DFT results

BN, 2D sheet; non-SCC DFTB+LJ (tight binding) (remark: without LO-TO splitting); maximum zone-center phonon frequency (no LO-TO splitting) 1431 cm-1